Calculated properties

* vacuum-separated ZrO2 (001) slab containing 8 cation planes and constructed from the non-centrosymmetric orthorhombic structure (space group Pca2_1), polar c axis, 2 H2O adsorbed on each surface per 27 Å² cell, surfaces labeled by the as-cut polarization: r2SCAN+rVV10 (remark: not checked against measurements; the film left that phase as it relaxed, and what it became depends on the search) effective coordination number CN_eff for cation plane 1, starting from the surface with positive polarization charge 6.7, effective coordination number CN_eff for cation plane 2, starting from the surface with positive polarization charge 6.7, effective coordination number CN_eff for cation plane 3, starting from the surface with positive polarization charge 6.7, effective coordination number CN_eff for cation plane 4, starting from the surface with positive polarization charge 6.7, effective coordination number CN_eff for cation plane 5, starting from the surface with positive polarization charge 6.7, effective coordination number CN_eff for cation plane 6, starting from the surface with positive polarization charge 6.7
* amorphous mixed oxide of indium, gallium and zinc in the atomic proportions 3:1:2, O atom (bonded to 1 In and 3 Zn; 3.76 Å from the defect) at an O vacancy holding two H (charge 0; as two H on metals; the missing O was bonded to 2 In and 1 Ga; nearest metals Ga at 1.8 Å, In at 2.1 Å, In at 2.4 Å, Ga at 3.4 Å and Zn at 3.5 Å): LAK on r2SCAN geometries (remark: such values missed their lab check; a learned potential made the glass; the sign means little, as η is near 1) ¹⁷O QCC (C_Q) 2.28 MHz
* gas-phase reaction SiCl3OC(CH3)(CHC(CH3)(O)) → CH3CCC(CH3)O + SiCl3OH: RPBE//PBE0-D3(BJ) (remark: the same calculation in ωB97M-V missed its lab check on main-group barriers) ΔH‡_298 (single step) 254.3 kJ mol⁻¹
* dissociation of adsorbed CHCO into adsorbed CHC and O on Ru(10-15): RPBE//rev-vdW-DF2 Ea from the adsorbed reactant 0.77 eV
* dissociation of adsorbed CH3NHCH2 into adsorbed CH3NHCH and H on Rh(111): harmonic transition-state theory on r2SCAN+rVV10//rev-vdW-DF2 (remark: the same calculation in rev-vdW-DF2 missed its lab check on barriers; the slab's lower magnetic state isn't used) base-10 logarithm of the forward reaction rate constant in s⁻¹ at 200 °C 9.9, base-10 logarithm of the forward reaction rate constant in s⁻¹ at 300 °C 10.4, base-10 logarithm of the forward reaction rate constant in s⁻¹ at 400 °C 10.8, log10 of the reverse reaction rate per site in s⁻¹ at unit coverages and 300 °C 7.5
* amorphous SiO2 surface with an OH density of 4.1 nm⁻², reaction O-H* + HfI4 → O-HfI3* + HI at a full inhibitor layer of (dimethylamino)trimethylsilane (bound by SiMe3(NMe2) + H* → SiC3H9* + C2H7N; 2.8 per nm²), less one molecule per cell,, 1.45 nm² supercell: r2SCAN+rVV10 (remark: not checked against measurements; one patch of a glass that a learned potential made; the slab has a lower form) transition-state level, with the zero of energy at the separated reactants -0.01 eV, activation barrier from the adsorbed state 0.69 eV, inhibitor-induced shift in transition-state energy (inhibited minus uninhibited surface, each at its best site) 0.80 eV, reaction energy with the products still adsorbed, referenced to the separated reactants -0.39 eV, ΔE_rxn (separated reactants → separated products) 0.01 eV
* amorphous HfO2/InGaZnO4 bilayer with both layers amorphous, interface index 1: HISS (remark: one small model of the interface; the same calculation in HSE06 missed its lab check) hole barrier from the VBM of amorphous InGaZnO4 to the VBM of amorphous HfO2 (valence band offset) -0.29 eV, conduction band offset, EC(a-HfO2) − EC(a-InGaZnO4) 3.09 eV
* CH2C on (010)-oriented NiSi with a mixed Ni/Si terminating layer (crystal axes chosen so that b < a < c): RPBE//rev-vdW-DF2 (remark: the same calculation in rev-vdW-DF2 missed its lab check) formation energy w.r.t. CH4(g) + H2(g) 2.38 eV
* gas-phase proton-transfer reaction TaBr5 + HCOOH → Ta(HCOO)Br4 + HBr: transition-state theory with Eckart tunneling on PBE0-D3(BJ)//ωB97X-D3(BJ) (remark: the same calculation in ωB97M-V missed its lab check on rates; overstated, as the saddle lies below the reactants; another path may be far faster) log10 of the high-pressure-limit rate constant (cm³ molecule⁻¹ s⁻¹) at 100 °C -14.8, log10 of the high-pressure-limit rate constant (cm³ molecule⁻¹ s⁻¹) at 200 °C -14.6, log10 of the high-pressure-limit rate constant (cm³ molecule⁻¹ s⁻¹) at 300 °C -14.4, log10 of the high-pressure-limit rate constant (cm³ molecule⁻¹ s⁻¹) at 400 °C -14.3
* 4H-SiC in P63mc, Cu on C's site, 4H polytype, quasi-cubic (k) C site, charge +3, Cu relaxed off the site: r2SCAN + T-matrix (remark: not checked against measurements; the defect's scattering is probably a little low; a weak resonance can come from the cell's size) frequency of resonant phonon scattering 3.2 THz
* clean (001) surface of C54-TiSi2, reaction RuO4 → Ru* + O* + O* + O* + O* (in which further bonds part too), 1.57 nm² supercell: optB88-vdW//r2SCAN+rVV10 (remark: not checked against measurements; other bonds change too; the slab has a lower form) reaction energy with the products still adsorbed and the surface annealed, referenced to the separated reactants -11.94 eV
* tetragonal P4mm KNbO3(001) ferroelectric capacitor with Al(001) electrodes under short-circuit boundary conditions, 17 cation planes thick, ending in KO, fcc Al strained to fit the film, abrupt single-domain model: PBEsol on r2SCAN+rVV10 geometries (remark: the same calculation in HSE06 missed its lab check; an electrode reconstructed; sensitive to the k-mesh; carriers spilled into the film in r2SCAN+rVV10, so barriers and fields reflect a pinned band edge, not the interface) electron Schottky barrier height with polarization pointing away from the interface -0.21 eV, n-type Schottky barrier with polarisation pointing towards the interface -0.45 eV, p-type Schottky barrier with polarisation pointing away from the interface 1.75 eV, Φp (P pointing toward the interface) 1.98 eV
* polar orthorhombic (Pca21) ZrO2 with Sc on 3.12% of the cation sites and F on 1.56% of the anion sites, stress-free, one quasi-random Zr31ScO63F cell: HSE06 on r2SCAN+rVV10 geometries (remark: not checked against measurements) computed energy gap (counting any defect levels) 5.52 eV
* Heusler Pd2ScAl in Fm-3m, r2SCAN structure: PBEsol + Boltzmann transport with a constant mean free path (remark: not checked against measurements; the lattice has imaginary phonons at 295 K in one or more functionals) orbital contribution to the transverse MR ratio (3-axis avg., B·λ = 100 T·nm) 0.90 %, orbital contribution to the transverse MR ratio (3-axis avg., B·λ = 1000 T·nm) 26 %, orbital Δρ/ρ (B ∥ I, three-axis average, Bℓ = 100 T nm) 0.27 %, orbital Δρ/ρ (B ∥ I, three-axis average, Bℓ = 1000 T nm) 6.9 %
* *C2H5 → *CH3CH + *H on Mo5Si3(110) (Si-terminated): harmonic transition-state theory on rev-vdW-DF2 (remark: this method missed its lab check on barriers; the barrier may be too low, as DFT didn't follow the whole path) base-10 logarithm of the forward reaction rate constant in s⁻¹ at 200 °C 6.0, base-10 logarithm of the forward reaction rate constant in s⁻¹ at 300 °C 7.1, base-10 logarithm of the forward reaction rate constant in s⁻¹ at 400 °C 8.0, log10 of the reverse reaction rate per site in s⁻¹ at unit coverages and 300 °C 5.9
* amorphous mixed oxide of indium, gallium and zinc in the atomic proportions 1:4:1, O atom (bonded to 2 Ga and 1 Zn; 3.91 Å from the defect) at an O vacancy (charge 0; the missing O was bonded to 1 In and 2 Ga; nearest metals Ga at 1.3 Å, Ga at 1.6 Å, In at 2.2 Å, In at 3.4 Å and Ga at 3.4 Å): LAK on r2SCAN geometries (remark: such values missed their lab check; a learned potential made the glass; the sign means little, as η is near 1) ¹⁷O QCC (C_Q) 3.62 MHz
* clean Cu(111) surface, reaction SiH3(NiPr2) → C6H16NSi* + H* (by C-H scission; SiH3(NiPr2) = (diisopropylamino)silane), 0.88 nm² supercell: RPBE//r2SCAN+rVV10 (remark: r2SCAN+rVV10 missed its lab check on barriers) activation barrier from the adsorbed state 1.28 eV, transition-state level, with the zero of energy at the separated reactants 2.09 eV
* host Ga-O bond close to the interface of an amorphous Al2O3 film on amorphous In3GaZn2O8, 0.4 Å into the amorphous Al2O3 from interface 1, total charge 0, reaction: Ga-O + H2O → Ga-OH + H-O: r2SCAN+rVV10 (remark: one path at one site in one model; may include a change elsewhere in the stack; the products have a lower arrangement; not checked against measurements) backward barrier 0.05 eV, reaction energy (negative = exothermic) 0.88 eV
* *CH3Cl → *CH3 + *Cl on TaSi2(10-12) (Si-terminated): harmonic transition-state theory on optB88-vdW//rev-vdW-DF2 (remark: the same calculation in rev-vdW-DF2 missed its lab check on barriers; a structure isn't fully relaxed) base-10 logarithm of the forward reaction rate constant in s⁻¹ at 200 °C 7.2, base-10 logarithm of the forward reaction rate constant in s⁻¹ at 300 °C 8.3, base-10 logarithm of the forward reaction rate constant in s⁻¹ at 400 °C 9.1, log10 of the reverse reaction rate per site in s⁻¹ at unit coverages and 300 °C -6.6, reactive sticking coefficient at 300 °C (log10) -4.3
* amorphous gallium zinc oxide with an atomic Ga:Zn ratio of 2:1, Ga atom (bonded to 4 O; 3.26 Å from the defect) at an O vacancy holding one H (charge +1; as H on metal; the missing O was bonded to 3 Ga; nearest metals Ga at 1.8 Å, Ga at 2.0 Å, Ga at 2.3 Å, Zn at 3.2 Å and Ga at 3.3 Å): HSE06 on r2SCAN geometries (remark: such values missed their lab check; a learned potential made the glass) ⁷¹Ga QCC (C_Q) 13.7 MHz
* gaseous Co(CO)(NO)(PH3), name: carbonyl(nitrosyl)(phosphine)cobalt: ωB97X-D3(BJ) internuclear separation R(Co–C) 1.813 Å, internuclear separation R(Co–N) 1.711 Å, internuclear separation R(Co–P) 2.240 Å, C–Co–N angle 124 °, C–Co–P angle 108 °, N–Co–P angle 120 °
* vacuum-separated Hf0.5Zr0.5O2 (111) slab containing 3 cation planes and constructed from the non-centrosymmetric orthorhombic structure (space group Pca2_1), both faces modified, each with 4 × (2 F replacing one O) per 45 Å² cell, Hf and Zr occupying alternate planes, polar along c: r2SCAN+rVV10 (remark: not checked against measurements; it may have no barrier to the lower form; only metastable) effective coordination number CN_eff for cation plane 1, starting from the surface with positive polarization charge 6.6, effective coordination number CN_eff for cation plane 2, starting from the surface with positive polarization charge 6.0, effective coordination number CN_eff for cation plane 3, starting from the surface with positive polarization charge 6.6
* O at an interstitial site in amorphous In-Ga-Zn oxide (In:Ga:Zn = 5:1:3 at. ratio), site forming a peroxide in charge state 0, one O bonded to Zn (1.97 Å) and In (2.35 Å), the other to two In (2.11 and 2.16 Å): DFT-HSE06 (remark: a learned potential made the glass; not checked against measurements, and a related check on crystals missed; the RPA puts such levels lower in energy; one site in one model) (0/2-) transition level below the conduction band 0.56 eV
* bare α-Al2O3(0001), N atom (bonded to H and 2 C, and to Al of the surface) of intact adsorbed HNMe2, coverage 0.73 per nm²: PBEsol ΔSCF on r2SCAN+rVV10 geometries N 1s binding energy (referenced to the vacuum level of the adsorbate-free surface, calibrated to one measured line) 406.41 eV
* amorphous mixed oxide of indium, gallium and zinc in the atomic proportions 1:1:4, H atom (neighbours Ga at 1.61 Å (which has 3 O), Zn at 1.79 Å (4 O); nearest O at 2.71 and 2.76 Å) at an O vacancy holding two H (charge 0; as two H on metals; the missing O was bonded to 2 Ga and 1 Zn; nearest metals Zn at 1.9 Å, Ga at 1.9 Å, Ga at 2.1 Å, Ga at 3.0 Å and Ga at 3.1 Å): DFT-r2SCAN (remark: such values missed their lab check, which had only other elements; a learned potential made the glass; includes a lasting rearrangement of the glass) ²H C_Q 0.090 MHz, asymmetry parameter η of the electric field gradient tensor 0.11
* initially bare Ge(100), with buckled dimers (p(2×2)), after adsorbing 3.1 HCl per nm², 1.28 nm² cell: r2SCAN+rVV10 (remark: this method missed its lab check on level shifts) change in vacuum level on surface modification, aligned to the potential in the slab interior 0.84 eV
* gas-phase dissociative ionization e⁻ + WO2(NMe2) → WO(NMe2) + O⁺ + 2 e⁻: B2GP-PLYP-D3(BJ)//ωB97X-D3(BJ) (remark: not checked against measurements) thermochemical threshold Eth(0 K) 21.38 eV
* gaseous Al(tBu)Cl2, name: (tert-butyl)dichloroaluminium: ωB97M-V//ωB97X-D3(BJ) Al 3p weight in the excess-electron MO of the relaxed anion 42 %, Al 3s weight in the excess-electron MO of the relaxed anion 26 %, Cl 3p weight in the excess-electron MO of the relaxed anion 12 %, C 2p weight in the excess-electron MO of the relaxed anion 8 %, weight of the relaxed anion's excess-electron orbital outside the span of the occupied free-atom shells 9 %, RMS radius of the excess-electron orbital in the relaxed anion 2.1 Å
* native oxide of tungsten, modeled as amorphous WO3 with 4.1 OH per nm², reaction Ru(cymene)(chd) → C16H21Ru* + H* (by C-H scission; Ru(cymene)(chd) = (1,3-cyclohexadiene)(p-cymene)ruthenium), 1.46 nm² supercell: optB88-vdW//r2SCAN+rVV10 (remark: r2SCAN+rVV10 missed its lab check on barriers; a lower path may exist; an electron probably moves on adsorption; one patch of a glass that a learned potential made; the adsorbed molecule is an ion) activation barrier from the adsorbed state 1.63 eV
* Si at the Σ13 (510)[001] symmetric tilt grain boundary in bcc Mo, 1 solute atom per 0.76 nm²: DFT-r2SCAN (remark: not checked against measurements) FS segregation energy with the solute in its most stable site on either fracture surface, substitutional site in bulk Mo as zero (negative = bound) -1.80 eV
* 2,2,6,6-tetramethyl-3,5-heptanedione (enol) adsorbed on W(110), with half a layer of O in threefold hollows (2×1), coverage 0.59 per nm², intact: r2SCAN+rVV10 surface deformation energy 0.29 eV, deformation energy of the adsorbate 0.43 eV, interaction energy between the distorted adsorbate and distorted surface -1.94 eV, adsorption energy contribution from nonlocal vdW correlation -0.92 eV
* gaseous SbH2(iPr), name: dihydrido(isopropyl)antimony: B2GP-PLYP-D3(BJ)//ωB97X-D3(BJ) (remark: not checked against measurements; the ion is at best metastable) adiabatic electron affinity Eea -0.70 eV, vertical detachment energy of the anion 0.45 eV